Calculated properties

Q: What does SevenNet-l3i5 (machine-learned potential) give for monoclinic In$_{4}$PdNi$_{3}$Sr$_{4}$ (Pm) (-1% biaxial strain in the (010) plane)?
A: The E$_{strain}$ is 0.675 meV/atom and the average in-plane stress (tensile positive) is -0.442 GPa.

Q: What does SevenNet-0 (machine-learned potential) give for Ag9Cu3Sn4 (Pm) (-3% biaxial strain in the (010) plane)?
A: The E$_{strain}$ is 7.097 meV/atom and the average in-plane stress (tensile positive) is -2.253 GPa.

Task: estimate the PET-OMat-S (machine-learned potential) result for tetragonal CoCeSb$_{2}$ (P4/nmm) (+1.6% biaxial strain in the (110) plane, other dimensions held).
Answer: E$_{strain}$ 5.672 meV/atom and average in-plane stress (tensile positive) 2.364 GPa

Q: What does PET-MAD-S 1.6+D3(BJ) (machine-learned potential) give for trigonal Ga$_{8}$Te$_{3}$Se$_{5}$ (P3m1) (+4.5% biaxial strain in the (0001) plane, other dimensions held)?
A: The E$_{strain}$ is 33.27 meV/atom and the average in-plane stress (tensile positive) is 4.059 GPa.

Q: What does EAM (force field) give for cubic Co$_{2}$Ta (Fd$\bar{3}$m) (-1.5% uniaxial strain along [111])?
A: The E$_{strain}$ is 2.024 meV/atom and the σ (uniaxial, tension positive) is -3.333 GPa.

Task: estimate the Stillinger-Weber (force field) result for wurtzite cadmium sulphide (P6$_{3}$mc) (+1% biaxial strain in the (10-10) plane).
Answer: E$_{strain}$ 2.035 meV/atom and average in-plane stress (tensile positive) 1.290 GPa

Task: estimate the rVV10 result for triclinic C$_{14}$H$_{4}$S$_{12}$ (P$\bar{1}$) (+2.4% biaxial strain in the (010) plane, other dimensions held).
Answer: E$_{strain}$ 2.269 meV/atom and average in-plane stress (tensile positive) 0.926 GPa

Task: estimate the DFT (r2SCAN) result for monoclinic Ga$_{4}$PAsSb$_{2}$ (Cm) (+4.5% shear strain between [001] and [010]).
Answer: E$_{strain}$ 6.691 meV/atom and tangential stress 1.907 GPa